Simulation summary

Calculations on In2GaAs3 (P63mc) (+1% biaxial strain in the (0001) plane, other dimensions held) with PBEsol+D3(BJ) yield an energy relative to the unstrained cell of 2.101 meV/atom and a mean in-plane stress, positive in tension of 1.476 GPa.
Calculations on ordered Zr0.5Ti0.5O2 (I-4m2, #119) (+3% equibiaxial strain in (001)) with DFT (PBE) yield an energy relative to the unstrained cell of 17.49 meV/atom and a mean in-plane stress, positive in tension of 7.255 GPa.
Calculations on B-α cesium tin triiodide (+1.6% [001] uniaxial strain) with DFT (r2SCAN) yield an energy relative to the unstrained cell of 1.488 meV/atom and a uniaxial stress, positive in tension of 0.594 GPa.
Calculations on hcp Tc (P63/mmc) (+2.4% uniaxial strain along [1-100], other dimensions held) with DFT (PBE) (remark: doubtful) yield an energy relative to the unstrained cell of 12.55 meV/atom.
Calculations on ordered In0.5Ga0.5S0.5Te0.5 (Pm, #6) (+1.6% equibiaxial strain in (001)) with DFT (PBE) yield an energy relative to the unstrained cell of 1.547 meV/atom and a mean in-plane stress, positive in tension of 0.592 GPa.
Calculations on ordered Sn0.25Ge0.75S (C2/m, #12) (-2% equibiaxial strain in (001)) with PET-OMat-S (machine-learned potential) yield an energy relative to the unstrained cell of 5.934 meV/atom and a mean in-plane stress, positive in tension of -2.295 GPa.
With MACE-MPA-0+D3(BJ) (machine-learned potential), we obtain for SnAl2MgO6 (P-3m1, #164) (-3% biaxial strain parallel to (0001), zero out-of-plane strain) an energy relative to the unstrained cell of 28.78 meV/atom and a mean in-plane stress, positive in tension of -15.07 GPa.
Calculations on VCr2As2I2 (C2/m, #12) (-1% equibiaxial strain in (001)) with SevenNet-0 (machine-learned potential) yield an energy relative to the unstrained cell of 1.326 meV/atom and a mean in-plane stress, positive in tension of -0.993 GPa.
With DFT (PBE), we obtain for SnSi2O6 (C2, #5) ([001], [010] shear strain component = +1.8%) an energy relative to the unstrained cell of 0.266 meV/atom and a shear stress of 0.337 GPa.
With PET-OMat-S (machine-learned potential), we obtain for VTaN2 (P-6, #174) ([1-100], [11-20] shear strain component = +1.8%) an energy relative to the unstrained cell of 1.285 meV/atom and a shear stress of 2.267 GPa.
With PET-OMat-S (machine-learned potential), we obtain for NaNbO3 (R3c) (+0.8% biaxial strain in the (0001) plane) an energy relative to the unstrained cell of 1.108 meV/atom and a mean in-plane stress, positive in tension of 1.694 GPa.
Calculations on CoPd (P-6m2) (+2.4% uniaxial strain along [11-20], other dimensions held) with MEAM (force field) yield an energy relative to the unstrained cell of 7.301 meV/atom and a uniaxial stress, positive in tension of 7.119 GPa.
Calculations on ordered Rb0.5K0.5LaTe2 (C2/m, #12) (+1.5% [001] uniaxial strain) with MACE-MPA-0 (machine-learned potential) yield an energy relative to the unstrained cell of 1.270 meV/atom and a uniaxial stress, positive in tension of 0.666 GPa.
With PET-OMat-S (machine-learned potential), we obtain for ζ′-SnAu5 (+0.75% equibiaxial strain in (0001)) an energy relative to the unstrained cell of 0.525 meV/atom and a mean in-plane stress, positive in tension of 0.578 GPa.
Calculations on L10 FeNi (P4/mmm, #123) (+1.5% [100] uniaxial strain) with EAM (force field) yield an energy relative to the unstrained cell of 1.498 meV/atom and a uniaxial stress, positive in tension of 2.912 GPa.
Calculations on a 2D slab of SnTiSe4 (+1.6% in-plane biaxial strain) with DFT (PBE) yield an energy relative to the unstrained cell of 4.948 meV/atom and a mean in-plane stress, positive in tension of 1.075 N/m.
Calculations on K2SbNbO6 (P4/mmm, #123) (-1.6% equibiaxial strain in (001)) with DFT (PBEsol) yield an energy relative to the unstrained cell of 10.01 meV/atom and a mean in-plane stress, positive in tension of -7.598 GPa.
With PBE+D3(BJ), we obtain for W2SSe3 (C2/m) (+2% biaxial strain in the (100) plane) an energy relative to the unstrained cell of 11.06 meV/atom and a mean in-plane stress, positive in tension of 4.626 GPa.
With PBE+D3(BJ), we obtain for BiSb3Te6 (R3m, #160) (-0.5% [1-100] uniaxial strain) an energy relative to the unstrained cell of 0.128 meV/atom and a uniaxial stress, positive in tension of -0.260 GPa.
With SevenNet-l3i5+D3(BJ) (machine-learned potential), we obtain for w-indium(III) nitride (+3% equibiaxial strain in (10-10)) an energy relative to the unstrained cell of 17.83 meV/atom and a mean in-plane stress, positive in tension of 5.935 GPa.
With DFT (PBEsol), we obtain for LiInTe2 (P3m1) (+1.5% biaxial strain in the (0001) plane) an energy relative to the unstrained cell of 2.652 meV/atom and a mean in-plane stress, positive in tension of 0.875 GPa.
Calculations on ReIrLi2O6 (R3, #146) (-2% equibiaxial strain in (0001)) with DFT (PBEsol) yield an energy relative to the unstrained cell of 5.418 meV/atom and a mean in-plane stress, positive in tension of -4.145 GPa.
With DFT (PBEsol), we obtain for Nb2Ti2ZrN5 (R3m, #160) (-3.6% [0001] uniaxial strain) an energy relative to the unstrained cell of 11.72 meV/atom and a uniaxial stress, positive in tension of -10.28 GPa.
Calculations on W3Ta2Ti (P2/m, #10) (-1.2% equibiaxial strain in (100)) with PET-MAD-S 1.6 (machine-learned potential) yield an energy relative to the unstrained cell of 4.244 meV/atom and a mean in-plane stress, positive in tension of -3.456 GPa.
With PET-OMat-S (machine-learned potential), we obtain for TaNbN2 (Pmma) (+1% uniaxial strain along [010], other dimensions held) an energy relative to the unstrained cell of 1.806 meV/atom and a uniaxial stress, positive in tension of 5.318 GPa.
With Stillinger-Weber (force field), we obtain for elemental silicon (I-43m, #217) (uniaxially strained by +3.6% along [001], zero transverse strain) an energy relative to the unstrained cell of 12.87 meV/atom and a uniaxial stress, positive in tension of 4.908 GPa.
With DFT-LDA, we obtain for a 2D slab of elemental antimony (+1% in-plane biaxial strain) an energy relative to the unstrained cell of 1.720 meV/atom and a mean in-plane stress, positive in tension of 0.739 N/m.
Calculations on InBP2 (P-4m2, #115) (+2% equibiaxial strain in (001)) with PBE+D4 yield an energy relative to the unstrained cell of 6.929 meV/atom and a mean in-plane stress, positive in tension of 3.119 GPa.
Calculations on ordered Mo0.875W0.125 (Im-3m, #229) (-2% [001] uniaxial strain) with MACE-MPA-0 (machine-learned potential) yield an energy relative to the unstrained cell of 8.236 meV/atom and a uniaxial stress, positive in tension of -8.330 GPa.
With PBE+D3, we obtain for Cs2FCl (R-3m, #166) (+1.2% equibiaxial strain in (0001)) an energy relative to the unstrained cell of 0.655 meV/atom and a mean in-plane stress, positive in tension of 0.240 GPa.
Calculations on Na2Sb2TeSe3 (Pm) (-3% biaxial strain in the (001) plane) with PBE+D3(BJ) yield an energy relative to the unstrained cell of 12.05 meV/atom and a mean in-plane stress, positive in tension of -2.517 GPa.
Calculations on MgZn3S4 (P3m1) (+3% biaxial strain in the (0001) plane, other dimensions held) with MACE-MPA-0+D3(BJ) (machine-learned potential) yield an energy relative to the unstrained cell of 17.90 meV/atom and a mean in-plane stress, positive in tension of 4.413 GPa.